PBE0-D3(BJ)//ωB97X-D3(BJ) gives gaseous ZrMe⁻ (triplet, anion of: methylzirconium) (remark: the singlet is spin-contaminated, so the true gap is probably about twice this) an electronic energy of the singlet relative to the triplet of 0.26 eV.
PBE0-D3(BJ)/SMD//B3LYP-D4 predicts that the aqueous cleavage of the Si-O bond of Si(OH)3-OTi(OH)3 (a cluster model of a silicate of Ti) by HF (3 further explicit waters, etchant at 1 mol/L, associative path) (remark: this method missed its lab check; the change with temperature is unreliable; the metal has fewer neighbors than in many solids, so may react far more easily than its film; the metal may hold too few waters; forms with a further bridge, which can be much lower, were left out) has a log10 of the Eyring rate per bond in s⁻¹ (80 °C, 1 mol/L of etchant) of 4.3.
PBE0-D3(BJ)/SMD//B3LYP-D4 predicts that aqueous-phase Si–N bond scission by F⁻/NH4⁺ in the SiN_x model cluster Si(OH)3-N(SiH3)2 (3 further explicit waters, etchant at 1 mol/L, its parts already together, associative path) (remark: this method missed its lab check) has a Gibbs energy of the product complex relative to the separated reactants (25 °C) of -3.1 kJ/mol.
rev-vdW-DF2//r²SCAN+rVV10 gives the reaction O-H* + AlMe2(OiPr) → O-AlMe(OiPr)* + CH4 (AlMe2(OiPr) = isopropoxodimethylaluminium) at a full inhibitor layer of acetylacetone (enol) (bound by Hacac + OH* → C5H7O2* + H2O; 3.6 per nm²), less one molecule per cell, on a-Al2O3 (7.2 OH/nm²) (1.11 nm² cell) (remark: not checked against measurements; one patch of a glass that a learned potential made; the slab has a lower form) a transition-state energy (relative to the separated reactants) of -0.16 eV, an activation barrier (from the adsorbed state) of 0.93 eV, a shift of the transition-state energy by the inhibitor (inhibited less uninhibited surface, each at its best site) of 1.44 eV, a reaction energy (from the separated reactants to the adsorbed products) of -1.25 eV and a reaction energy (from the separated reactants to the separated products) of -1.32 eV.
r²SCAN+rVV10 predicts that (cyclopentadienyl)trimethoxohafnium adsorbed on a full inhibitor layer of (dimethylamino)trimethylsilane (bound by SiMe3(NMe2) + H* → SiC3H9* + C2H7N; 2.8 per nm²) on a-SiO2 (4.1 OH/nm²) (1.45 nm² cell) (remark: one patch of a glass that a learned potential made; the slab has a lower form) has a shortest distance from the molecule's Hf to an inhibitor's H of 3.30 Å, a height of the precursor's Hf above the undisturbed layer's top heavy atom of 1.0 Å and a net Bader charge of the adsorbed molecule of -0.01 e.
B2GP-PLYP-D3(BJ)//ωB97X-D3(BJ) gives gaseous MoCl2(CO)3 (name: tricarbonyldichloromolybdenum) (remark: a ground state's spin is unsure) an electronic energy of the triplet relative to the singlet of 0.18 eV.
PBEsol ΔSCF on r²SCAN geometries gives In on Sn's site next to Sb on Sn's site in rutile SnO2 (P42/mnm) (charge 0, atom: In with 6 O at 2.11 to 2.19 Å, part of the defect) (remark: such values missed their lab check, which had only other elements) a core-level In 3d binding-energy shift (relative to In on Sn's site at charge -1) of 0.49 eV.
ωB97M-V//ωB97X-D3(BJ) predicts that the gas-phase dissociation MgEtCl⁺ → MgEt⁺ + Cl (remark: not checked against measurements) has a dissociation energy at 0 K of 2.76 eV.
r²SCAN-D4//ωB97X-D3(BJ) gives the gas-phase ion-pair formation e⁻ + GaMe3(PH3) → GaMe3⁻ + PH3⁺ + e⁻ (remark: not checked against measurements) a thermochemical threshold energy at 0 K of 10.05 eV.
r²SCAN on r²SCAN+rVV10 geometries predicts that the reaction Si-O + H2O → Si-OH + H-O of one molecule with one Si-O bond in amorphous Si2N2O (lowest found in a search over such bonds) (remark: barely checked against measurements; a learned potential made the glass; probably about 0.2 eV too low, to judge by coupled cluster on molecules; the attacked bond doesn't fully break) has a transition-state energy (relative to the free gas and the empty glass) of 0.12 eV.
DFT-r2SCAN gives an O atom (neighbours Ga at 1.87 Å (which has 4 O), Ga at 1.87 Å (4 O), In at 2.11 Å (5 O); 2.53 Å from the defect) at an O vacancy holding one H (charge +1; as H on metal; the missing O was bonded to 3 In and 1 Ga; nearest metals In at 2.1 Å, In at 2.2 Å, Ga at 2.3 Å, In at 2.3 Å and Ga at 3.3 Å) in am-InGaZnO4 (remark: such values missed their lab check; a learned potential made the glass) a quadrupole coupling C_Q of ¹⁷O of 6.33 MHz and a field-gradient asymmetry η of 0.10.
ωB97M-V//r²SCAN+rVV10 predicts that the etch step *PH + HF(g) → F (on 2 In) + *PH-H (HF splitting its H-F bond) on InP(100)-(2×2), ending in P dimers with one H each (1.39 nm² cell) (remark: not checked against measurements) has an activation barrier (from the adsorbed state) of 0.72 eV, a transition-state energy (relative to the separated reactants) of 0.38 eV and a reverse barrier of 0.95 eV.
r²SCAN+rVV10 gives an isolated TiO2(112) slab of 3 cation layers cleaved from bulk anatase (I41/amd) (bare) (remark: the same calculation in HSE06 missed its lab check; the k-mesh can miss a band edge) an ionisation energy (from the bulk band edge, mean of both faces) of 8.19 eV.
RPBE on rescaled r²SCAN geometries predicts that a freestanding 0.63-nm-thick (0001)-oriented thin film of VSi2 (P6_222) (3 atomic layers, 300 K, current along [10-10]) (remark: not checked against measurements) has a ballistic conductance per width (Fermi level shifted by -0.2 eV) of 3.86 G₀/nm, a ballistic conductance per width (Fermi level shifted by -0.1 eV) of 2.59 G₀/nm, a ballistic conductance per width (Fermi level shifted by +0.1 eV) of 3.14 G₀/nm and a ballistic conductance per width (Fermi level shifted by +0.2 eV) of 4.51 G₀/nm.
RPBE//rev-vdW-DF2 predicts that the reaction Al(dmap)Cl2* → Al(dmap)Cl* + Cl* on Al-terminated θ-CuAl2(001) (dmap: 1-dimethylamino-2-propoxide) has an activation barrier from the adsorbed reactant of 0.24 eV and an energy of the transition state relative to the gas-phase reactant of -0.23 eV.
CCSD(T)//ωB97X-D3(BJ) predicts that the gas-phase electron-impact dissociative ionization e + GeH2(NH2)2 → GeH(NH2)2⁺ + H + 2e (remark: not checked against measurements) has a thermochemical threshold energy at 0 K of 9.74 eV.